DFT results

crystal	system	theory	remark	surface-normal component of the infrared intensity per cell [km/mol]
amorphous SiO2 with 4.1 OH per nm²	band of the Si-O stretch of OH bonded to Si (the higher in wavenumber of 2 such; one mode per cell) at the reacting site before the step O-H* + O-HfCl3* → (O)2HfCl2* + HCl (earlier: HfCl4 binds at O-H and loses Cl as HCl), 1.5 nm² cell	r2SCAN+rVV10	not checked against measurements; one small patch, and a learned potential made the glass	6.3